Crystal & Case & Method & Remark & Reaction energy (electronic) [eV] & Reaction free energy at 200 °C with each gas at 1 bar [eV] & Reaction free energy at 300 °C with each gas at 1 bar [eV] & Reaction free energy at 400 °C with each gas at 1 bar [eV] \\
\hline
the reaction Co(CO)3(NO)(g) + 2 SiH4(g) → CoSi2(s) + 3 CO(g) + 4 H2(g) + NO(g) & - & r²SCAN+rVV10//rev-vdW-DF2 & this method missed its lab check, putting depositions too far uphill & 1.99 & -1.22 & -1.82 & -2.43 \\
reaction Ru(EtCp)2(g) + Al(C2H5)3(g) → RuAl(s) + 2 cyclo[C(CHCH3)CHCHCHCH](g) + 3/2 C2H4(g) + 3/2 C2H6(g) + H2(g) & - & rev-vdW-DF2 & this method missed its lab check, putting depositions too far uphill & 1.37 & -1.76 & -2.34 & -2.91 \\
reaction 17/4 IrSi(s) + Ir(Me-amd)(CO)2(g) → 7/4 Ir3Si(s) + 1/2 Si3N4(s) + SiO2(s) + 15/4 C(s) + 9/4 CH4(g) & Me-amd: N,N'-dimethylacetamidinate & r²SCAN+rVV10//rev-vdW-DF2 & this method missed its lab check, putting depositions too far uphill & -9.50 & -9.40 & -9.36 & -9.30 \\
reaction Ta(CH3O)5(g) + 2 SiH2I2(g) → TaSi2(s) + 5 CO(g) + 15/2 H2(g) + 4 HI(g) & - & RPBE//rev-vdW-DF2 & this method missed its lab check, putting depositions too far uphill & 11.44 & 1.20 & -0.51 & -2.23 \\
reaction RuOF4(g) + 3 CO(g) → Ru(s) + 2 CF2O(g) + CO2(g) & - & r²SCAN+rVV10//rev-vdW-DF2 & this method missed its lab check, putting depositions too far uphill & -5.76 & -4.68 & -4.49 & -4.30 \\
the reaction MoCl4(g) + 2 chd(g) → Mo(s) + 2 C6H6(g) + 4 HCl(g) & chd: 1,3-cyclohexadiene & optB88-vdW//rev-vdW-DF2 & this method missed its lab check, putting depositions too far uphill & 0.35 & -1.69 & -2.04 & -2.39 \\
reaction Ir(acac)(CO)2(g) → Ir(s) + C2H4(g) + 1/2 C2H2(g) + 4 CO(g) + H2(g) & acac: acetylacetonate & r²SCAN+rVV10//rev-vdW-DF2 & this method missed its lab check, putting depositions too far uphill & 6.35 & 1.86 & 1.04 & 0.24 \\
reaction RhCp(CO)2(g) + 5 NH3(g) → Rh(s) + 5 HCN(g) + 2 CO(g) + 15/2 H2(g) & - & RPBE//rev-vdW-DF2 & this method missed its lab check, putting depositions too far uphill & 10.85 & 3.55 & 2.41 & 1.25 \\
reaction 12/7 Ni2Si(s) + NiCp2(g) → 1/7 Ni31Si12(s) + 15/2 C(s) + 5/2 CH4(g) & - & rev-vdW-DF2 & this method missed its lab check, putting depositions too far uphill & -5.71 & -6.38 & -6.51 & -6.63 \\
reaction 49/6 NiAl(s) + Ni(acac)2(g) → 11/6 Ni5Al3(s) + 4/3 Al2O3(s) + 13/2 C(s) + 7/2 CH4(g) & acac: acetylacetonate & r²SCAN+rVV10//rev-vdW-DF2 & this method missed its lab check, putting depositions too far uphill & -14.56 & -15.47 & -15.61 & -15.74 \\
reaction TiBr4(g) + 13 AlH(CH3)2(g) → Al3Ti(s) + 6 Al(CH3)3(g) + 4 Al(CH3)2Br(g) + 13/2 H2(g) & - & optB88-vdW//rev-vdW-DF2 & this method missed its lab check, putting depositions too far uphill & -6.69 & -6.68 & -6.74 & -6.80 \\
reaction TiCpCl3(g) + 2 SiH3CH3(g) → TiSi2(s) + 7/5 CpH(g) + 14/5 H2(g) + 3 HCl(g) & - & r²SCAN+rVV10//rev-vdW-DF2 & this method missed its lab check, putting depositions too far uphill & 5.35 & 2.70 & 2.23 & 1.75 \\